Simulation summary

Calculations on an O atom (bonded to 2 In, 1 Ga and 1 Zn; 3.34 Å from the defect) at interstitial H (charge -1; as a hydroxyl; nearest metals Zn at 2.3 Å, Ga at 2.4 Å, Zn at 2.6 Å, Ga at 2.7 Å and Zn at 2.7 Å) in InGaZnO4 in the amorphous phase with DFT-r2SCAN (remark: not checked against measurements; a learned potential made the glass; the structure isn't a minimum in HSE06; it may ionize in a larger cell; metals trap two of the electrons, and in HSE06 such forms are almost never as stable as charge +1; includes a lasting rearrangement of the glass; without the cell's charged background, about 0.2 eV higher per unit of positive charge; with the core hole its sign may differ) yield an initial-state O 1s core-level binding energy shift relative to the O average in the defect-free film of -0.34 eV and a defect-induced initial-state shift in the O 1s binding energy of the same atom of -0.01 eV.
Calculations on an O atom (bonded to 2 In and 1 Ga; 3.33 Å from the defect) at interstitial H (charge -1; as a hydroxyl; nearest metals Zn at 2.3 Å, In at 2.6 Å, Ga at 2.7 Å, In at 2.8 Å and Ga at 2.8 Å) in amorphous In-Ga-Zn oxide (In:Ga:Zn = 1:1:4) with DFT-r2SCAN (remark: not checked against measurements; a learned potential made the glass; it may ionize in a larger cell; metals trap two of the electrons, and in HSE06 such forms are almost never as stable as charge +1; without the cell's charged background, about 0.2 eV higher per unit of positive charge; with the core hole its sign may differ) yield an initial-state O 1s core-level binding energy shift relative to the O average in the defect-free film of 0.09 eV and a defect-induced initial-state shift in the O 1s binding energy of the same atom of 0.09 eV.
With DFT-r2SCAN, we obtain for an O atom (bonded to 3 In; to 4 In without the defect; 2.76 Å from the defect) at an O vacancy holding two H (charge +2; as one H on metal and a hydroxyl; the missing O was bonded to 2 In and 2 Zn; nearest metals Zn at 1.8 Å, Zn at 2.3 Å, In at 2.5 Å, In at 2.6 Å and Zn at 2.8 Å) in non-crystalline In-Zn oxide of metal composition In:Zn = 1:3 (remark: not checked against measurements; a learned potential made the glass; without the cell's charged background, about 0.2 eV higher per unit of positive charge; with the core hole its sign may differ) an initial-state O 1s core-level binding energy shift relative to the O average in the defect-free film of 0.18 eV and a defect-induced initial-state shift in the O 1s binding energy of the same atom of 0.15 eV.
With DFT-r2SCAN, we obtain for an O atom (bonded to 1 In, 1 Ga and 2 Zn; 3.36 Å from the defect) at interstitial H (charge -1; as H on metal; nearest metals Zn at 1.7 Å, Ga at 1.7 Å, Zn at 2.9 Å, Zn at 3.0 Å and In at 3.3 Å) in amorphous mixed oxide of indium, gallium and zinc in the atomic proportions 1:1:2 (remark: not checked against measurements; a learned potential made the glass; usually not the lowest form at this charge; includes a lasting rearrangement of the glass; without the cell's charged background, about 0.2 eV higher per unit of positive charge; with the core hole its sign may differ) an initial-state O 1s core-level binding energy shift relative to the O average in the defect-free film of -0.01 eV and a defect-induced initial-state shift in the O 1s binding energy of the same atom of -0.18 eV.
With DFT-r2SCAN, we obtain for an O atom (bonded to 1 In, 2 Ga and 1 Zn; 4.00 Å from the defect) at interstitial H (charge -1; as H on metal; nearest metals Ga at 1.8 Å, Zn at 1.9 Å, In at 2.0 Å, Ga at 3.3 Å and Zn at 3.7 Å) in amorphous mixed oxide of indium, gallium and zinc in the atomic proportions 2:2:1 (remark: not checked against measurements; a learned potential made the glass; usually not the lowest form at this charge; without the cell's charged background, about 0.2 eV higher per unit of positive charge; with the core hole its sign may differ) an initial-state O 1s core-level binding energy shift relative to the O average in the defect-free film of -0.10 eV and a defect-induced initial-state shift in the O 1s binding energy of the same atom of -0.01 eV.
Calculations on an O atom (bonded to 1 Ga and 2 Zn; 3.58 Å from the defect) at an O vacancy (charge +2; the missing O was bonded to 2 Ga and 1 Zn; nearest metals Ga at 1.9 Å, Ga at 2.0 Å, Zn at 2.2 Å, Zn at 3.1 Å and Ga at 3.2 Å) in non-crystalline Ga-Zn oxide of metal composition Ga:Zn = 1:1 with DFT-r2SCAN (remark: not checked against measurements; a learned potential made the glass; without the cell's charged background, about 0.2 eV higher per unit of positive charge; with the core hole its sign may differ) yield an initial-state O 1s core-level binding energy shift relative to the O average in the defect-free film of -0.35 eV and a defect-induced initial-state shift in the O 1s binding energy of the same atom of -0.02 eV.
Calculations on an O atom (bonded to 2 In and 1 Ga; 2.06 Å from the defect) at an O vacancy (charge +2; the missing O was bonded to 1 Ga and 3 Zn; nearest metals Ga at 1.8 Å, Zn at 2.0 Å, Zn at 2.2 Å, Zn at 2.7 Å and In at 3.6 Å) in amorphous mixed oxide of indium, gallium and zinc in the atomic proportions 2:1:2 with DFT-r2SCAN (remark: not checked against measurements; a learned potential made the glass; without the cell's charged background, about 0.2 eV higher per unit of positive charge; with the core hole its sign may differ) yield an initial-state O 1s core-level binding energy shift relative to the O average in the defect-free film of 0.63 eV and a defect-induced initial-state shift in the O 1s binding energy of the same atom of 0.69 eV.
Calculations on an O atom (bonded to 4 In; to 3 In without the defect; 3.76 Å from the defect) at an O vacancy holding one H (charge +1; as H on metal; the missing O was bonded to 4 In; nearest metals In at 2.2 Å, In at 2.2 Å, In at 2.3 Å, In at 2.3 Å and In at 3.4 Å) in amorphous mixed oxide of indium, gallium and zinc in the atomic proportions 10:1:1 with DFT-r2SCAN (remark: not checked against measurements; a learned potential made the glass; without the cell's charged background, about 0.2 eV higher per unit of positive charge; with the core hole its sign may differ) yield an initial-state O 1s core-level binding energy shift relative to the O average in the defect-free film of -0.04 eV and a defect-induced initial-state shift in the O 1s binding energy of the same atom of 0.08 eV.